DFT results

crystal, symmetry, functional, result, observed
ScNb₃C₄, Cmmm, G0W0 from r2SCAN, excited-electron lifetime at 2 eV from one-shot GW 8.5 fs; hot-electron inelastic mean free path at 2 eV calculated with G0W0 3.9 nm; hot-electron inelastic mean free path at 5 eV calculated with G0W0 1.3 nm; G0W0 hole lifetime at 2 eV 12.8 fs; G0W0 hole inelastic mean free path at 2 eV 7.7 nm, -
Bi₁₂TiO₂₀, I23, DFT-HSE06, calculated energy gap 3.53 eV, "band gap 3.1 eV (sillenite, single crystal)"